Simulation summary

At the DD-RSH-CAM level, MgS (F-43m) shows a calculated smallest vertical gap relative to the band gap Eg, both from DD-RSH-CAM of 0.00 eV.
According to DD-RSH-CAM with spin-orbit coupling, marcasite-type RuAs2 (Pnnm) has a calculated smallest vertical gap relative to the band gap Eg, both from DD-RSH-CAM of 0.61 eV.
According to DD-RSH-CAM with spin-orbit coupling, Y4Ti3O12 (P-1) has a calculated smallest vertical gap relative to the band gap Eg, both from DD-RSH-CAM of 0.10 eV.
At the DD-RSH-CAM with spin-orbit coupling level, Ga2TeSe (P-6m2) shows a calculated smallest vertical gap relative to the band gap Eg, both from DD-RSH-CAM of 0.00 eV.
At the DD-RSH-CAM with spin-orbit coupling level, Lu3SbO7 (Cmcm) shows a calculated smallest vertical gap relative to the band gap Eg, both from DD-RSH-CAM of 0.29 eV.
According to DD-RSH-CAM with spin-orbit coupling, bismuth metasilicate (Cmc21) has a calculated smallest vertical gap relative to the band gap Eg, both from DD-RSH-CAM of 0.00 eV.
According to DD-RSH-CAM with spin-orbit coupling, palmierite-type Ba3Nb2O8 (R-3m) has a calculated smallest vertical gap relative to the band gap Eg, both from DD-RSH-CAM of 0.06 eV.
According to DD-RSH-CAM with spin-orbit coupling, potassium trimolybdate (C2/c) has a calculated smallest vertical gap relative to the band gap Eg, both from DD-RSH-CAM of 0.00 eV.
According to DD-RSH-CAM with spin-orbit coupling, TiGeO4 (I41md) has a calculated smallest vertical gap relative to the band gap Eg, both from DD-RSH-CAM of 0.00 eV.
According to DD-RSH-CAM with spin-orbit coupling, LaCO (C2/m) has a calculated smallest vertical gap relative to the band gap Eg, both from DD-RSH-CAM of 0.00 eV.
At the DD-RSH-CAM with spin-orbit coupling level, NaSrLaF6 (P3) shows a calculated smallest vertical gap relative to the band gap Eg, both from DD-RSH-CAM of 0.00 eV.
According to DD-RSH-CAM with spin-orbit coupling, orthorhombic SiAs2 (Pbam) has a calculated smallest vertical gap relative to the band gap Eg, both from DD-RSH-CAM of 0.13 eV.